Task: estimate the hybrid DFT (HSE06) result for Cd4Te2SeS [No. 82] (carriers: holes).
Answer: hole mass in HSE06, in the lightest direction 0.48 mₑ, hole mass in HSE06, in the heaviest direction 0.80 mₑ, assured density-of-states mass of the holes in HSE06 0.58 mₑ, complexity factor of the holes in HSE06 0.8, assured complexity factor of the holes in HSE06 0.8 and least vertical distance from the holes' band to the next, near its edge, in HSE06 0.03 eV